Computed values

compound, space group, theory, anisotropic Eliashberg T_c [K]
Ca3Pd4P4, Pmmm, anisotropic Eliashberg theory in PBEsol, 0.2
ZrTaN, No. 129, anisotropic Eliashberg theory in PBEsol, 2.7